First-principles data

With r2SCAN+rVV10, we obtain for BaCuSb2 (Cmcm) a bulk modulus of 55 GPa.